{"formula": "bond scission in adsorbed NH2N yielding NH2* + N* on the Hf/N termination of HfN(100)", "xc": "harmonic transition-state theory on RPBE//rev-vdW-DF2", "remark": "the program warned about an electronic state", "log10 of the forward rate constant in s⁻¹ (200 °C)": 5.4, "log10 of the forward rate constant in s⁻¹ (300 °C)": 6.8, "log10 of the forward rate constant in s⁻¹ (400 °C)": 7.8, "log10 of the backward rate constant in s⁻¹ (300 °C, per site at unit coverages)": -2.9}
{"formula": "bare Ru(0001)", "case": "bis(ethylcyclopentadienyl)ruthenium adsorbed on a full inhibitor layer of isopropanol (bound by iPrOH → C3H7O* + ½ H2; 3.8 per nm²), 1.57 nm² cell, gas at 10 Pa", "xc": "transition-state theory on r2SCAN+rVV10", "remark": "not checked against measurements; with estimated vibrations", "log10 of the equilibrium fractional coverage by the intact molecule, ignoring reactions (250 °C)": -9.0}
{"formula": "adlayer of MoCp on Si-terminated Mo3Si(110)", "case": "simulation cell of 2.03 nm² in the surface plane", "xc": "optB88-vdW//rev-vdW-DF2", "remark": "not checked against measurements", "mean formation energy per adsorbate (0.5 per nm², against Mo(s), CH4(g) and H2(g)) [eV]": 4.25, "mean formation energy per adsorbate (1.0 per nm², against Mo(s), CH4(g) and H2(g)) [eV]": 4.28, "mean formation energy per adsorbate (1.5 per nm², against Mo(s), CH4(g) and H2(g)) [eV]": 4.31, "mean formation energy per adsorbate (2.0 per nm², against Mo(s), CH4(g) and H2(g)) [eV]": 4.31, "mean formation energy per adsorbate (3.0 per nm², against Mo(s), CH4(g) and H2(g)) [eV]": 4.58, "mean formation energy per adsorbate (3.4 per nm², against Mo(s), CH4(g) and H2(g)) [eV]": 4.74}
{"formula": "monoclinic (P21/c) Hf0.5Zr0.5O2 where Ta occupies 3.12% of the cation sites and N occupies 1.56% of the anion sites", "case": "fully relaxed, single Zr16Hf15TaO63N SQS", "xc": "LDA", "remark": "not checked against measurements", "shortest edge of the pseudocubic cell [Å]": 5.066, "middle edge of the pseudocubic cell [Å]": 5.154, "longest edge of the pseudocubic cell [Å]": 5.232}
{"formula": "one N atom replacing one O atom in amorphous In-Zn oxide (In:Zn atomic ratio 5:1)", "case": "at an O site with original bond lengths of 1.86 and 1.98 Å (Zn–O) and 2.04 Å (In–O)", "xc": "r2SCAN", "remark": "a learned potential made the glass; not checked against measurements, and a related check on crystals missed; a single hole may be bound too weakly; one site in one model; in a larger cell the conduction band may take its electrons", "effective correlation energy U [eV]": 0.98}
{"formula": "monoclinic hafnium dioxide", "case": "Li_{Hf} defect, net spin moment: 0 μB for charge -1, 1 μB for charge -2, metastable defect configuration for charge -2", "xc": "DD-r2SCAN", "remark": "one charge is never the lowest (negative U); one vibration describes it poorly; such values missed their lab check", "effective phonon energy (charge -1, along the -1/-2 configuration coordinate) [meV]": 92, "Huang Rhys factor (charge -2, from the geometry of charge -1)": 110, "effective phonon energy (charge -2, along the -1/-2 configuration coordinate) [meV]": 36}
{"formula": "cyclo[C(CH)CCHCHCH] adsorbed on Si-terminated IrSi(011) (axes b < a < c)", "xc": "optB88-vdW//rev-vdW-DF2", "remark": "the same calculation in rev-vdW-DF2 missed its lab check", "formation energy (against CH4(g) and H2(g)) [eV]": 6.91}
{"formula": "tetragonal (P4mm) PbTiO3(001) sandwiched between MoO2-terminated SrMoO3(001) electrodes under short-circuit conditions", "case": "film: 17 cation layers, termination: PbO, electrodes: SrMoO3 (cubic perovskite) strained to the film, model: abrupt single-domain", "xc": "r2SCAN+rVV10", "remark": "not checked against measurements; sensitive to the k-mesh; carriers spilled into the film in r2SCAN+rVV10, so barriers and fields reflect a pinned band edge, not the interface", "electric displacement field in the film's middle [μC/cm²]": 68.6}